Computed values

According to DFT (r2SCAN), Fe_Zn (site 2 of 2) in ordered Mg0.2Zn0.8O (space group Imm2) (25% Fe-doped) (remark: doubtful: the moment doesn't fit the electron count, so bands are partly filled on this k-mesh) has a net spin magnetization integrated over the cell of 4.109 μ_B and a max. atomic spin moment ms of 3.617 μ_B.
According to DFT-PBEsol, a neutral H interstitial in CsBr (space group I4/mmm) (under -1.5% of biaxial strain in the (001) plane, 32-atom cell) has a net spin magnetization integrated over the cell of 1 μ_B and a max. atomic spin moment ms of 0.331 μ_B.
At the DFT (LDA) level, Va_S^0 (site 1 of 2) in Mo2S2SeTe (space group P3m1) (supercell size: 24 atoms) shows a net spin magnetization integrated over the cell of 0.000 μ_B and a max. atomic spin moment ms of 0.000 μ_B.
At the DFT (LDA) level, Va_Al^0 in InGa2AlO6 (space group R3) (supercell size: 40 atoms) shows a net spin magnetization integrated over the cell of 3 μ_B and a max. atomic spin moment ms of 0.308 μ_B.
According to DFT-PBE, Ta_Hf in tetragonal hafnium oxide (1 in every 8 substituted) has a net spin magnetization integrated over the cell of 0.999 μ_B and a max. atomic spin moment ms of 0.688 μ_B.
According to DFT-PBE, Sb_Te in a sheet of WSTe (8.33% Sb-doped) (remark: doubtful) has a net spin magnetization integrated over the cell of 0.493 μ_B and a max. atomic spin moment ms of 0.045 μ_B.
According to r²SCAN+D3(BJ)-ATM, F_O in N-phase sodium niobate (1 in every 18 substituted) (remark: doubtful) has a net spin magnetization integrated over the cell of 0.250 μ_B and a max. atomic spin moment ms of 0.050 μ_B.
According to hybrid DFT (HSE06), Hg substituting for Cu in Cu2O (space group Pn-3m) (1 in 16) (remark: doubtful) has a net spin magnetization integrated over the cell of 0.000 μ_B and a max. atomic spin moment ms of 0.000 μ_B.
At the PBE+D3(BJ) level, Br_Se in ordered AlSe0.5S0.5 (space group P-6m2) (1 in every 8 substituted) (remark: doubtful: the moment doesn't fit the electron count, so bands are partly filled on this k-mesh) shows a net spin magnetization integrated over the cell of 0.852 μ_B and a max. atomic spin moment ms of 0.042 μ_B.
According to revTPSS, La_Zr in HfZr2TiO8 (space group P-42m) (1 in every 4 substituted) has a net spin magnetization integrated over the cell of 1 μ_B and a max. atomic spin moment ms of 0.115 μ_B.
According to DFT-PBE, Cl_O (next to 2 Ge) in GeSiN2O (space group Cm) (1 in every 6 substituted) (remark: doubtful) has a net spin magnetization integrated over the cell of 0.185 μ_B and a max. atomic spin moment ms of 0.022 μ_B.
According to DFT-PBEsol, Va_Hf^0 (site 1 of 2) in Hf2ZrTiO8 (space group Pm) (supercell size: 24 atoms) (remark: doubtful) has a net spin magnetization integrated over the cell of 4 μ_B.
At the WC level, Cu_Zn in ZnN2H4Se (space group P21) (1 in every 4 substituted) (remark: doubtful) shows a net spin magnetization integrated over the cell of 0.333 μ_B and a max. atomic spin moment ms of 0.154 μ_B.
According to DFT-PBE, Zn substituting for Bi in a sheet of BiSbSe3 (1 in 7) (remark: doubtful) has a net spin magnetization integrated over the cell of 0.000 μ_B and a max. atomic spin moment ms of 0.000 μ_B.
According to DFT (LDA), Cu_Cd in CdHgSTe (space group R3m) (1 in every 7 substituted) (remark: doubtful) has a net spin magnetization integrated over the cell of 0.000 μ_B and a max. atomic spin moment ms of 0.000 μ_B.
At the DFT-PBEsol level, Au_Pt in rubidium tetrachloroplatinate (Rb2PtCl4) (space group P4/mmm) (1 in every 4 substituted) shows a net spin magnetization integrated over the cell of 0.999 μ_B and a max. atomic spin moment ms of 0.401 μ_B.